Simulation summary

a Ge dangling bond (backed by three Ge) with added F near the interface of HfO2 on Ge(001), 0.4 Å into the Ge from interface 1, the upper (001) face of Ge against HfO2 by HSE06 (remark: one site in one model; the site was built around H, so may be tight; a lower structure may be missing; not checked against measurements) -> defect binding energy (positive if binding is favorable) relative to F_i placed 7.1 Å inside the Ge, with the Fermi energy at the VBM of Ge 2.59 eV, F binding energy referenced to an interstitial site 7.1 Å inside the Ge (Fermi level at the center of the Ge bandgap, positive if favorable) 2.13 eV, binding energy Eb vs. F_i located 7.1 Å into the Ge (EF at the Ge CBM, positive = bound) 1.47 eV
near-interface Ge DB (three Ge back bonds) with extra F in SiO₂/Ge(001), in the germanium, 0.7 Å away from interface 1 by HSE06 (remark: one site in one model; the site was built around H, so may be tight; a lower structure may be missing; not checked against measurements) -> defect binding energy (positive if binding is favorable) relative to F_i placed 7.1 Å inside the Ge, with the Fermi energy at the VBM of Ge 1.93 eV, F binding energy referenced to an interstitial site 7.1 Å inside the Ge (Fermi level at the center of the Ge bandgap, positive if favorable) 1.60 eV, binding energy Eb vs. F_i located 7.1 Å into the Ge (EF at the Ge CBM, positive = bound) 0.93 eV